DFT results

When a C atom (in C6H7; bonded to 3 H and C) of reacted Pt(MeCp)Me3 (split into C2H6Pt (on Ru), C6H7 (on Ru) and CH3 (on Ru)) on adsorbate-free Ru(0001) (adsorption density 0.99 nm⁻²) is calculated with r2SCAN+rVV10 (remark: other products may be lower), the minimum C–H bond length is 1.09 angstrom, the largest bonded C–H distance is 1.10 angstrom, the internuclear distance of the carbon-carbon bond is 1.50 angstrom and the height above the topmost non-hydrogen atom of the adsorbate-free surface is 2.9 angstrom. We ran r2SCAN+rVV10 on a C atom (bonded to 2 H and 2 C) of intact adsorbed EtCOOH on clean RuAl(110) slab (adsorption density 1.00 nm⁻²) and found that its minimum C–H bond length is 1.09 angstrom, its largest bonded C–H distance is 1.10 angstrom, its minimum C–C bond length is 1.51 angstrom, its longest C–C bond is 1.52 angstrom and its height above the topmost non-hydrogen atom of the adsorbate-free surface is 3.3 angstrom. We ran r2SCAN+rVV10 on a C atom (bonded to 3 H and C; C-C 1.51 Å) of intact adsorbed AlEt3 on pristine p(2×2)-reconstructed Si(100) with buckled dimers (adsorption density 0.85 nm⁻²) (remark: at best metastable, as a reacted form is lower) and found that its minimum C–H bond length is 1.09 angstrom, its largest bonded C–H distance is 1.14 angstrom and its height above the topmost non-hydrogen atom of the adsorbate-free surface is 2.3 angstrom. We ran r2SCAN+rVV10 on a C atom (bonded to 3 H and Al, and to Al of the surface) of intact adsorbed AlMe3 on clean AlN(10-10) slab (adsorption density 1.08 nm⁻²) (remark: at best metastable, as a reacted form is lower) and found that its minimum C–H bond length is 1.09 angstrom, its largest bonded C–H distance is 1.10 angstrom, its C-Al bond distance is 2.30 angstrom, its C–Al(surf) bond length is 2.06 angstrom and its height above the topmost non-hydrogen atom of the adsorbate-free surface is 2.1 angstrom. When a C atom (in C4H13N2Si; bonded to 3 H and N; one of 4 alike) of reacted SiH(NMe2)3 (split into C4H13N2Si (on O) and C2H6N (on Si)) on dehydrated a-SiO$_2$ (strained, exposed Si sites, 1.4 free OH nm⁻²) (adsorption density 0.69 nm⁻²) is calculated with r2SCAN+rVV10 (remark: one small patch, and a learned potential made the glass; the surface is metastable, as it has a lower form; other products may be lower), the minimum C–H bond length is 1.09 angstrom, the largest bonded C–H distance is 1.10 angstrom, the C-N bond distance is 1.45 angstrom and the height above the topmost non-hydrogen atom of the adsorbate-free surface is 2.2 angstrom. We ran r2SCAN+rVV10 on a C atom (bonded to 3 H and C; one of 3 alike) of intact adsorbed InEt3 on hydroxyl-covered (0001) face of alpha-Al$_2$O$_3$ bearing 15.3 bridged OH groups per square nanometre (adsorption density 0.73 nm⁻²) and found that its minimum C–H bond length is 1.09 angstrom, its largest bonded C–H distance is 1.10 angstrom, its internuclear distance of the carbon-carbon bond is 1.53 angstrom and its height above the topmost non-hydrogen atom of the adsorbate-free surface is 3.1 angstrom. We ran r2SCAN+rVV10 on a C atom (bonded to 2 H, O and C; one of 3 alike) of gaseous triethoxoaluminium (Al(OEt)3) (isolated gas-phase molecule) and found that its minimum C–H bond length is 1.09 angstrom, its largest bonded C–H distance is 1.10 angstrom, its C-O bond distance is 1.41 angstrom and its internuclear distance of the carbon-carbon bond is 1.52 angstrom. We ran r2SCAN+rVV10 on a C atom (in C2H5Zn; bonded to 2 H, C and Zn, and to Ni of the surface) of reacted ZnEt2 (split into C2H5Zn (on Ni and Si) and C2H5 (on Si)) on pristine NiSi(010) in the Pnma setting with b as the smallest lattice parameter (adsorption density 0.44 nm⁻²) (remark: the thin slab distorts; the surface is metastable, as it has a lower form; other products may be lower) and found that its minimum C–H bond length is 1.10 angstrom, its largest bonded C–H distance is 1.11 angstrom, its internuclear distance of the carbon-carbon bond is 1.52 angstrom, its C-Zn bond distance is 2.06 angstrom, its C–Ni(surf) bond length is 2.32 angstrom and its height above the topmost non-hydrogen atom of the adsorbate-free surface is 2.4 angstrom. We ran r2SCAN+rVV10 on a C atom (in C3H9Si; bonded to 3 H and Si, and to W of the surface; one of 2 alike) of reacted SiHMe3 (split into C3H9Si (on W) and H (on W)) on adsorbate-free W(110) (adsorption density 0.88 nm⁻²) (remark: other products may be lower) and found that its minimum C–H bond length is 1.09 angstrom, its largest bonded C–H distance is 1.13 angstrom, its C-Si bond distance is 1.92 angstrom, its C–W(surf) bond length is 2.61 angstrom and its height above the topmost non-hydrogen atom of the adsorbate-free surface is 2.7 angstrom. When a C atom (bonded to 2 H, C and Ga; one of 3 alike) of intact adsorbed GaEt3 on HfO$_2$ (amorphous, 6.7 surface OH per nm²) (adsorption density 0.84 nm⁻²) is calculated with r2SCAN+rVV10 (remark: one small patch, and a learned potential made the glass), the minimum C–H bond length is 1.09 angstrom, the largest bonded C–H distance is 1.10 angstrom, the internuclear distance of the carbon-carbon bond is 1.53 angstrom, the C-Ga bond distance is 2.00 angstrom and the height above the topmost non-hydrogen atom of the adsorbate-free surface is -0.4 angstrom. When a C atom (bonded to 3 H and Al; one of 2 alike) of intact adsorbed AlMe2(OiPr) on bare a-InGaZnO$_4$ (adsorption density 0.86 nm⁻²) is calculated with r2SCAN+rVV10 (remark: one small patch, and a learned potential made the glass), the minimum C–H bond length is 1.09 angstrom, the largest bonded C–H distance is 1.10 angstrom, the C-Al bond distance is 1.96 angstrom and the height above the topmost non-hydrogen atom of the adsorbate-free surface is 2.4 angstrom. We ran r2SCAN+rVV10 on a C atom (bonded to 3 H and C; one of 2 alike) of intact adsorbed acetone on O-covered Mo(110) (0.50 ML, threefold sites, 2×1) (adsorption density 0.89 nm⁻²) and found that its minimum C–H bond length is 1.09 angstrom, its largest bonded C–H distance is 1.10 angstrom, its internuclear distance of the carbon-carbon bond is 1.48 angstrom and its height above the topmost non-hydrogen atom of the adsorbate-free surface is 2.6 angstrom.